Simulation summary

Task: estimate the r2SCAN result for Ru (ruthenium) (space group Fm$\bar{3}$m) (under uniaxial strain perpendicular to (100), in-plane lattice parameters fixed) (remark: run without spin, though a magnetic state lies lower at the highest stress).
Answer: volume change at 1.2% tensile strain 1.2 %, volume change at 3% tensile strain 3.0 % and volume change at 6% tensile strain 6.0 %